| compound | symmetry | system | functional | remark | result | experiment |
|---|---|---|---|---|---|---|
| Si(CN2)2 | Pn-3m | Cr on Si's site | r2SCAN with HSE06 band edges | The perfect crystal gains by a distortion that a defect or a carrier set off in the larger supercell, so it is probably unstable at 0 K, and these numbers are for the undistorted form | number of unpaired electrons per defect of charge +1 1; number of unpaired electrons per defect of charge 0 2; number of unpaired electrons per defect of charge -1 3; number of unpaired electrons per defect of charge -2 4 | - |
| wurtzite GaN | - | (11-20) surface, top layer GaN, then GaN, from the bulk band edges | hybrid DFT (HSE06) | - | conduction band minimum below the vacuum level 3.26 eV | GaN (P63mc): electron affinity 4 eV |
| BaMg3Ge2 | C2/m, #12 | (100) surface, top layer Mg, then Ge and Ba | DFT (r2SCAN) | - | vacuum work function 3.10 eV | - |
| BaSe2 | C2/c, #15 | As replacing Se | hybrid DFT (HSE06) | - | (+/0) donor level above the valence band 0.28 eV; (+/0) donor level below the conduction band 1.36 eV; (0/-) acceptor level above the valence band 1.19 eV; (0/-) acceptor level below the conduction band 0.45 eV | - |